Computed values

Within HISS, trigonal Ta3Mo3Al2C4 (P-3m1) is found to have a volume of 12.5 Å³ per atom. Within DFT (r2SCAN), CoPtSi4 (R-3m) is found to have a ρph(300 K) in the ab plane of 10.28 micro-ohm cm, a c-axis electron-phonon resistivity at 300 K of 16.60 micro-ohm cm, an electron-phonon mass enhancement parameter λ of 0.275 and an electron mean free path λ (300 K) of 15.89 nm. Within SG4, trigonal Y3Sb2Te (P-3m1) is found to have a volume of 28.4 Å³ per atom. GeBiO2I (I4mm) was studied in WC, where its strong optical absorption onset E_onset at 10 μm⁻¹ equals 2.906 eV, its reflectance at 589 nm equals 27.71 %, its real part of the complex refractive index at 589 nm equals 3.223, its absorption index k at 589 nm equals 0.011, its real part of the complex refractive index at 193 nm equals 1.964 and its absorption index k at 193 nm equals 1.915. Within HISS, trigonal Ca2Al2Se5 (P-3m1) (+1.5% equibiaxial strain in (0001)) is found to have a calculated energy gap of 2.05 eV. orthorhombic Hf3Ir6Zn2Ga (Immm) was studied in HSEsol, where its DOS within ~0.4 eV of EF equals 0.210 states/eV per atom. Within MS0, rhombohedral SnSi7 (R3m) is found to have a volume of 21.8 Å³ per atom. Within DFT (r2SCAN), tetragonal Cd2Cu (P4/mmm) is found to have a volume of 17.5 Å³ per atom.